We ran PBEsol on tetragonal (P42/nmc) HfO2 with Gd on 6.25% of the cation sites and compensating vacancies on 1.56% of the O sites (clamped to the polar phase's (111) plane at -1% biaxial strain, in its own lowest orientation, one quasi-random Hf30Gd2O63 cell) (remark: not checked against measurements; the tetragonal cell is distorted, and is tetragonal only on average) and found that its shortest axis of the pseudocubic unit cell is 5.078 angstrom, its second-longest pseudocubic lattice parameter is 5.103 angstrom and its longest pseudocubic axis is 5.148 angstrom.

When ferroelectric orthorhombic (Pca2_1) HfO₂ with 1.56% uncompensated oxygen vacancies (per O site) (sharing the in-plane lattice of the polar phase's (111) film at +2% biaxial strain, in the orientation where its own energy is lowest, Hf₃₂O₆₃ computational cell) is calculated with LDA (remark: not checked against measurements), the shortest axis of the pseudocubic unit cell is 5.019 angstrom, the second-longest pseudocubic lattice parameter is 5.022 angstrom and the longest pseudocubic axis is 5.225 angstrom.

We ran PBEsol on Al:Hf₀.₅Zr₀.₅O₂ in the antipolar Pbca phase, 12.5 cation% Al, with compensating V_O on 3.12% of O sites (zero external stress, random alloy modelled by one Hf₁₄Zr₁₄Al₄O₆₂ SQS) (remark: not checked against measurements) and found that its shortest axis of the pseudocubic unit cell is 4.976 angstrom, its second-longest pseudocubic lattice parameter is 5.028 angstrom and its longest pseudocubic axis is 5.175 angstrom.

We ran r2SCAN on the P21/c monoclinic phase of ZrO₂ with Al dopants on 12.5% of cation sites and Mo co-dopants on 6.25% (zero external stress, random alloy modelled by one Zr₂₆Al₄Mo₂O₆₄ SQS) (remark: not checked against measurements; the monoclinic phase is strongly distorted) and found that its shortest axis of the pseudocubic unit cell is 5.101 angstrom, its second-longest pseudocubic lattice parameter is 5.112 angstrom and its longest pseudocubic axis is 5.360 angstrom.

When Sc:ZrO₂ in the antipolar Pbca phase, 18.8 cation% Sc, with compensating V_O on 4.69% of O sites (zero external stress, random alloy modelled by one Zr₂₆Sc₆O₆₁ SQS) is calculated with r2SCAN (remark: not checked against measurements), the shortest axis of the pseudocubic unit cell is 5.073 angstrom, the second-longest pseudocubic lattice parameter is 5.108 angstrom and the longest pseudocubic axis is 5.187 angstrom.

We ran r²SCAN+rVV10 on Be-doped tetragonal (P42/nmc) ZrO₂ with Be on 3.12% of cation sites and compensating vacancies on 1.56% of O sites (coherent with the (111) plane of the polar phase at +2% biaxial strain, in its own most stable orientation, one SQS supercell (Zr₃₁BeO₆₃)) (remark: not checked against measurements; the tetragonal cell is distorted, and is tetragonal only on average) and found that its shortest axis of the pseudocubic unit cell is 5.110 angstrom, its second-longest pseudocubic lattice parameter is 5.112 angstrom and its longest pseudocubic axis is 5.234 angstrom.

We ran PBEsol on (La,Sc):Hf₀.₅Zr₀.₅O₂, tetragonal P42/nmc, 6.25% La plus 6.25% Sc cation-site substitution with compensating vacancies on 3.12% of O sites (zero external stress, random alloy modelled by one Hf₁₄Zr₁₄La₂Sc₂O₆₂ SQS) (remark: not checked against measurements) and found that its shortest axis of the pseudocubic unit cell is 5.107 angstrom, its second-longest pseudocubic lattice parameter is 5.111 angstrom and its longest pseudocubic axis is 5.145 angstrom.

We ran PBEsol on antipolar orthorhombic (Pbca) ZrO2 with Sc on 12.5% of the cation sites and Ta on 12.5% of the cation sites (stress-free, one quasi-random Zr24Sc4Ta4O64 cell) (remark: not checked against measurements) and found that its shortest axis of the pseudocubic unit cell is 4.990 angstrom, its second-longest pseudocubic lattice parameter is 5.047 angstrom and its longest pseudocubic axis is 5.218 angstrom.

When O-deficient, Bi-doped monoclinic HfO₂ (P21/c), 12.5% of cation sites holding Bi and 3.12% of O sites empty for charge neutrality (zero external stress, random alloy modelled by one Hf₂₈Bi₄O₆₂ SQS) is calculated with r²SCAN+rVV10 (remark: not checked against measurements), the shortest axis of the pseudocubic unit cell is 5.163 angstrom, the second-longest pseudocubic lattice parameter is 5.191 angstrom and the longest pseudocubic axis is 5.389 angstrom.

When antipolar orthorhombic (Pbca) ZrO2 with Y on 12.5% of the cation sites and compensating vacancies on 3.12% of the O sites, with the dopants clustered on neighbouring sites (stress-free, Zr28Y4O62 cell) is calculated with LDA, the shortest axis of the pseudocubic unit cell is 5.042 angstrom, the second-longest pseudocubic lattice parameter is 5.096 angstrom and the longest pseudocubic axis is 5.194 angstrom.

We ran LDA on ZrO₂:Al,Si (antipolar Pbca, Al = 12.5% of cations, Si = 6.25% of cations, compensating V_O = 3.12% of O sites) (zero external stress, random alloy modelled by one Zr₂₆Al₄Si₂O₆₂ SQS) (remark: not checked against measurements) and found that its shortest axis of the pseudocubic unit cell is 4.950 angstrom, its second-longest pseudocubic lattice parameter is 5.004 angstrom and its longest pseudocubic axis is 5.091 angstrom.

We ran r2SCAN on monoclinic (P21/c) HfO2 with Gd on 3.12% of the cation sites, Sc on 3.12% of the cation sites and compensating vacancies on 1.56% of the O sites (stress-free, one quasi-random Hf30GdScO63 cell) (remark: not checked against measurements) and found that its shortest axis of the pseudocubic unit cell is 5.131 angstrom, its second-longest pseudocubic lattice parameter is 5.194 angstrom and its longest pseudocubic axis is 5.296 angstrom.